Computed values

formula & space group & system & method & remark & result \\
\hline
Al & No. 225 & complex of substitutional Cu_Al with off-centre F_Al, 108-site supercell, pair separation 4.26 Å, lattice-site separation 2.82 Å, no common host neighbors, F coordinated by 3 Al & RPBE on rescaled r²SCAN geometries & the same calculation in r2SCAN missed its lab check on indium's pairs in Cu and Ag; takes r2SCAN's k-mesh correction, which is too large for this functional; may include binding to the vacancy beside F; may not be converged with the k-mesh & binding energy (positive if they attract) 0.047 eV \\
single Ca atom on free-standing ML 1H-WS$_{2}$ with one empty S column & - & - & r²SCAN+rVV10 & this method missed its lab check & binding energy (at its deepest site, against the free atom, positive if bound) 3.42 eV; energy relative to the free atom (at the transition state for passing through) 3.83 eV; energy relative to bulk Ca (at its deepest site) -1.19 eV; energy relative to bulk Ca (at the transition state for passing through) 6.07 eV; energy relative to an adatom on the pristine sheet (at its deepest site) -2.21 eV; energy relative to an adatom on the pristine sheet (at the transition state for passing through) 5.05 eV \\
lone W atom on free-standing graphene with a triangular tetravacancy (central C and its three neighbours missing) singly H-terminated at its 6 rim sites & - & - & rev-vdW-DF2 on r²SCAN+rVV10 geometries & the same calculation in r2SCAN+rVV10 missed its lab check; a lower state that displaces an atom of the sheet isn't counted & binding energy (at its deepest site, against the free atom, positive if bound) 2.83 eV; energy relative to an adatom on the pristine sheet (at its deepest site) -2.15 eV \\
single lead adatom on suspended monolayer WSe$_{2}$ (1H polytype) without defects & - & - & RPBE on r²SCAN+rVV10 geometries & the same calculation in r2SCAN+rVV10 missed its lab check & binding energy (at its deepest site, against the free atom, positive if bound) 0.42 eV; energy relative to the free atom (at the transition state for passing through) 6.34 eV \\
one Al atom on free-standing monolayer 1H-MoS2 with two S vacancies, one in each face and as close as they can be & - & - & r²SCAN+rVV10 & this method missed its lab check & binding energy (at its deepest site, against the free atom, positive if bound) 2.60 eV; energy relative to the free atom (at the transition state for passing through) -0.10 eV; energy relative to bulk Al (at its deepest site) 1.14 eV; energy relative to bulk Al (at the transition state for passing through) 3.63 eV; energy relative to an adatom on the pristine sheet (at its deepest site) -1.02 eV; energy relative to an adatom on the pristine sheet (at the transition state for passing through) 1.47 eV \\
one Hf atom on free-standing monolayer 1H-WS2 with a vacancy of one W and all its six S neighbours & - & - & r²SCAN+rVV10 & this method missed its lab check; the empty opening is metastable & binding energy (at its deepest site, against the free atom, positive if bound) 9.41 eV; energy relative to the free atom (at the transition state for passing through) -9.15 eV; energy relative to bulk Hf (at its deepest site) -2.73 eV; energy relative to bulk Hf (at the transition state for passing through) -2.46 eV; energy relative to an adatom on the pristine sheet (at its deepest site) -7.25 eV; energy relative to an adatom on the pristine sheet (at the transition state for passing through) -6.98 eV \\
single Pd atom on freestanding 1H-WSe$_{2}$ monolayer with two adjacent Se vacancies in the top Se layer & - & - & HSE06+rVV10 on r²SCAN+rVV10 geometries & the same calculation in r2SCAN+rVV10 missed its lab check & binding energy (at its deepest site, against the free atom, positive if bound) 4.30 eV; energy relative to the free atom (at the transition state for passing through) 0.40 eV; energy relative to an adatom on the pristine sheet (at its deepest site) -2.41 eV; energy relative to an adatom on the pristine sheet (at the transition state for passing through) 2.28 eV \\
free-standing h-BN monolayer with one B vacancy and one Pd adatom, at 4% biaxial tensile strain & - & - & HSE06+rVV10 on r²SCAN+rVV10 geometries & the same calculation in r2SCAN+rVV10 missed its lab check & binding energy (at its deepest site, against the free atom, positive if bound) 5.62 eV; energy relative to the free atom (at the transition state for passing through) -4.64 eV; energy relative to an adatom on the pristine sheet (at its deepest site) -4.44 eV; energy relative to an adatom on the pristine sheet (at the transition state for passing through) -3.46 eV \\
one Cu atom on free-standing monolayer 1T-TiS2 with two S vacancies, one in each face and as close as they can be & - & - & RPBE on r²SCAN+rVV10 geometries & the same calculation in r2SCAN+rVV10 missed its lab check; includes a lasting relaxation of the sheet; the empty opening is metastable & binding energy (at its deepest site, against the free atom, positive if bound) 2.58 eV; energy relative to the free atom (at the transition state for passing through) -1.55 eV; energy relative to an adatom on the pristine sheet (at its deepest site) -0.03 eV; energy relative to an adatom on the pristine sheet (at the transition state for passing through) 1.00 eV \\
one Nb atom on free-standing 1L 1H-MoS$_{2}$ with a 21.8°-misoriented 5-7 tilt boundary with S-S bonds & - & - & r²SCAN+rVV10 & this method missed its lab check & binding energy (at its deepest site, against the free atom, positive if bound) 8.58 eV; energy relative to bulk Nb (at its deepest site) -1.82 eV; energy relative to an adatom on the pristine sheet (at its deepest site) -5.92 eV \\
one Ta atom on free-standing monolayer 1H-MoSe2 with a vacancy of one Mo and all its six Se neighbours & - & - & RPBE on r²SCAN+rVV10 geometries & the same calculation in r2SCAN+rVV10 missed its lab check; includes a lasting relaxation of the sheet; the empty opening is metastable & binding energy (at its deepest site, against the free atom, positive if bound) 9.34 eV; energy relative to the free atom (at the transition state for passing through) -8.40 eV; energy relative to an adatom on the pristine sheet (at its deepest site) -7.63 eV; energy relative to an adatom on the pristine sheet (at the transition state for passing through) -6.70 eV \\
one Ta atom on free-standing monolayer h-BN with a single B vacancy, at 6% biaxial tension & - & - & rev-vdW-DF2 on r²SCAN+rVV10 geometries & the same calculation in r2SCAN+rVV10 missed its lab check & binding energy (at its deepest site, against the free atom, positive if bound) 12.73 eV; energy relative to the free atom (at the transition state for passing through) -12.69 eV \\
single manganese adatom on suspended monolayer TaS$_{2}$ (1H polytype) without defects & - & - & rev-vdW-DF2 & the same calculation in r2SCAN+rVV10 missed its lab check & binding energy (at its deepest site, against the free atom, positive if bound) 3.62 eV; energy relative to the free atom (at the transition state for passing through) -0.71 eV; energy relative to bulk Mn (at its deepest site) 0.32 eV; energy relative to bulk Mn (at the transition state for passing through) 3.22 eV \\
single Ni atom on defective monolayer h-BN (free-standing, 4-atom vacancy: one B and its three first neighbours) & - & - & r²SCAN+rVV10 & this method missed its lab check & binding energy (at its deepest site, against the free atom, positive if bound) 3.90 eV; energy relative to bulk Ni (at its deepest site) 0.95 eV; energy relative to an adatom on the pristine sheet (at its deepest site) -3.24 eV \\
Cu & Fm-3m & Al-H pair (Al on Cu's site and interstitial H), 108-site supercell & RPBE on rescaled r²SCAN geometries & not checked against measurements & binding energy (of the most stable configuration found, positive if they attract) 0.006 eV \\
one Mn atom on free-standing monolayer GaS with one S vacancy in the upper face & - & - & r²SCAN+rVV10 & this method missed its lab check & binding energy (at its deepest site, against the free atom, positive if bound) 2.89 eV; energy relative to the free atom (at the transition state for passing through) -0.35 eV; energy relative to bulk Mn (at its deepest site) 0.57 eV; energy relative to bulk Mn (at the transition state for passing through) 3.11 eV; energy relative to an adatom on the pristine sheet (at its deepest site) -2.60 eV; energy relative to an adatom on the pristine sheet (at the transition state for passing through) -0.06 eV \\
Ir adatom on a free-standing 1H-WSe$_{2}$ monolayer containing a single top-layer Se vacancy & - & - & r²SCAN+rVV10 & this method missed its lab check & binding energy (at its deepest site, against the free atom, positive if bound) 5.90 eV; energy relative to the free atom (at the transition state for passing through) -2.43 eV; energy relative to bulk Ir (at its deepest site) 1.68 eV; energy relative to bulk Ir (at the transition state for passing through) 5.16 eV; energy relative to an adatom on the pristine sheet (at its deepest site) -3.35 eV; energy relative to an adatom on the pristine sheet (at the transition state for passing through) 0.12 eV \\
single Zr atom on free-standing ML 1H-TaS$_{2}$ with one empty S column & - & - & rev-vdW-DF2 & the same calculation in r2SCAN+rVV10 missed its lab check & binding energy (at its deepest site, against the free atom, positive if bound) 7.28 eV; energy relative to the free atom (at the transition state for passing through) -4.70 eV; energy relative to bulk Zr (at its deepest site) -0.93 eV; energy relative to bulk Zr (at the transition state for passing through) 1.65 eV; energy relative to an adatom on the pristine sheet (at its deepest site) 0.19 eV; energy relative to an adatom on the pristine sheet (at the transition state for passing through) 2.77 eV \\
single Sc atom on free-standing graphene with a C monovacancy & - & - & rev-vdW-DF2 on r²SCAN+rVV10 geometries & the same calculation in r2SCAN+rVV10 missed its lab check & binding energy (at its deepest site, against the free atom, positive if bound) 6.54 eV; energy relative to the free atom (at the transition state for passing through) -2.23 eV; energy relative to an adatom on the pristine sheet (at its deepest site) -5.00 eV; energy relative to an adatom on the pristine sheet (at the transition state for passing through) -0.68 eV \\
Ru & No. 194 & Ti_Ru-C_i pair, 96-site cell, d$_{pair}$ = 3.34 Å, 3 host neighbors in common, CN(C–Ru) = 6 & r2SCAN & not checked against measurements & binding energy (positive if they attract) 0.164 eV \\
one Fe atom on free-standing monolayer 1H-WSe2 with one W vacancy & - & - & HSE06+rVV10 on r²SCAN+rVV10 geometries & the same calculation in r2SCAN+rVV10 missed its lab check & binding energy (at its deepest site, against the free atom, positive if bound) 7.39 eV; energy relative to an adatom on the pristine sheet (at its deepest site) -7.05 eV \\
single Ga atom on defective monolayer h-BN (free-standing, single B vacancy) & - & - & rev-vdW-DF2 on r²SCAN+rVV10 geometries & the same calculation in r2SCAN+rVV10 missed its lab check & binding energy (at its deepest site, against the free atom, positive if bound) 8.38 eV; energy relative to the free atom (at the transition state for passing through) -7.81 eV; energy relative to an adatom on the pristine sheet (at its deepest site) -8.07 eV; energy relative to an adatom on the pristine sheet (at the transition state for passing through) -7.50 eV \\
one Ir atom on free-standing monolayer 1H-MoSe2 with two neighbouring empty Se columns & - & - & r²SCAN+rVV10 & this method missed its lab check & binding energy (at its deepest site, against the free atom, positive if bound) 6.62 eV; energy relative to the free atom (at the transition state for passing through) -6.04 eV; energy relative to bulk Ir (at its deepest site) 0.97 eV; energy relative to bulk Ir (at the transition state for passing through) 1.54 eV; energy relative to an adatom on the pristine sheet (at its deepest site) -3.72 eV; energy relative to an adatom on the pristine sheet (at the transition state for passing through) -3.14 eV \\
single Ru atom on free-standing monolayer 1H-MoS$_{2}$ with one S of the top layer substituted by O & - & - & r²SCAN+rVV10 & this method missed its lab check & binding energy (at its deepest site, against the free atom, positive if bound) 2.87 eV; energy relative to the free atom (at the transition state for passing through) 0.31 eV; energy relative to bulk Ru (at its deepest site) 3.80 eV; energy relative to bulk Ru (at the transition state for passing through) 6.98 eV; energy relative to an adatom on the pristine sheet (at its deepest site) -0.02 eV; energy relative to an adatom on the pristine sheet (at the transition state for passing through) 3.16 eV \\